Computed values

1. Ag4CdFe2O8Sn (space group P1): DFT (r2SCAN) elastic shear modulus 13 GPa, modulus of elasticity 38 GPa
2. Ba2CaI12Rb6 (space group R-3): DFT (r2SCAN) elastic shear modulus 5 GPa, modulus of elasticity 14 GPa
3. N6Nb4Zr (space group P6_322), NM calculation: DFT (r2SCAN) elastic shear modulus 179 GPa, modulus of elasticity 442 GPa
4. B14Se5 (space group Cmcm): r2SCAN+rVV10 elastic shear modulus 52 GPa, modulus of elasticity 131 GPa
5. AgAu2O4 (space group Cmmm): DFT (r2SCAN) elastic shear modulus 15 GPa, modulus of elasticity 41 GPa
6. AuZn (space group P213): DFT (r2SCAN) elastic shear modulus 23.6 GPa, modulus of elasticity 66.8 GPa
7. Sc2Mn3Fe (space group P63/mmc): DFT-PBEsol elastic shear modulus 55 GPa, modulus of elasticity 150 GPa
8. TiNb4Te2S6 (space group P63/mmc): DFT-PBEsol elastic shear modulus 69 GPa, modulus of elasticity 167 GPa
9. Mn8Sn5Ti7 (space group P4/m): DFT (r2SCAN) elastic shear modulus 38 GPa, modulus of elasticity 98 GPa
10. Co5Cu3Be8 (space group Pm-3m): DFT-PBEsol elastic shear modulus 120 GPa, modulus of elasticity 297 GPa
11. Al4IrRe (space group F222): DFT (r2SCAN) elastic shear modulus 118.6 GPa, modulus of elasticity 296 GPa
12. NaLaMgWO6 (space group P21): DFT (r2SCAN) elastic shear modulus 73.7 GPa, modulus of elasticity 187 GPa